First-principles data

Y₃Pd₂In₂ (space group #65) by r2SCAN → formation energy per atom -0.81 eV atom⁻¹
Sc₈Ni₂Pt (space group #12) by r2SCAN → scandium 3d occupation number per atom 1.9, centre of gravity of the occupied Sc 3d states with respect to the Fermi energy -1.38 eV, nickel 3d occupation number per atom 8.8, centre of gravity of the occupied Ni 3d states with respect to the Fermi energy -2.09 eV, platinum 5d occupation number per atom 8.9, centre of gravity of the occupied Pt 5d states with respect to the Fermi energy -4.01 eV
CsMnP6O18 (space group P-1) by r2SCAN+U → opposite-spin valence band edge below the VBM 0.17 eV, spin splitting between the conduction band edges 0.27 eV
Sr₃Mg₄Ag₄ (space group #71) by r2SCAN → K_0 38 GPa
BaSrAuGe₃ (space group #69) by r2SCAN → barium 5p occupation number per atom 6.0, centre of gravity of the occupied Ba 5p states with respect to the Fermi energy -13.60 eV, gold 5d occupation number per atom 9.7, centre of gravity of the occupied Au 5d states with respect to the Fermi energy -5.07 eV, germanium 4s occupation number per atom 1.5, centre of gravity of the occupied Ge 4s states with respect to the Fermi energy -8.72 eV
Ni₉PtGe₂ (space group #123) by r2SCAN → shortest Ni–Ge distance 2.49 angstrom, NN Ni–Ni separation 2.49 angstrom, shortest Ni–Pt distance 2.53 angstrom
La₂ScIn₂ (space group #71) by r2SCAN → μ_0M_s 0.11 T, spin polarization at E_F 19 %
C15H14Br2N2O3 (space group P-1) by r2SCAN+rVV10 → mean atoms-in-molecules (AIM) basin volume for C 9.9 Å3, mean atoms-in-molecules (AIM) basin volume for H 5.7 Å3, mean atoms-in-molecules (AIM) basin volume for O 16.4 Å3, mean atoms-in-molecules (AIM) basin volume for N 12.1 Å3, mean atoms-in-molecules (AIM) basin volume for Br 34.8 Å3
CaRh₃Sn₂ (space group #191) by r2SCAN → N(E_F) 0.41 per eV per atom
CoMnAlO4 (space group P4122) by r2SCAN+U → mean atoms-in-molecules (AIM) basin volume for Co 11.0 Å3, mean atoms-in-molecules (AIM) basin volume for Mn 7.8 Å3, mean atoms-in-molecules (AIM) basin volume for Al 3.2 Å3, mean atoms-in-molecules (AIM) basin volume for O 12.2 Å3
NbS₂Br₂ (space group #12) by r2SCAN+rVV10 → size of the Br NMR quadrupolar coupling C_Q 196 MHz, Br NQR frequency ν_NQR (highest line) 107 MHz
RbSb(SO4)F2 (space group Pna21) by r2SCAN → electric field gradient V_zz at Rb 2.30 ×10²¹ V/m², Rb-site field-gradient asymmetry parameter 0.33, size of the Rb NMR quadrupolar coupling C_Q 7.41 MHz, Rb NQR frequency ν_NQR (highest line) 3.77 MHz, electric field gradient V_zz at Sb -37.2 ×10²¹ V/m², Sb-site field-gradient asymmetry parameter 0.21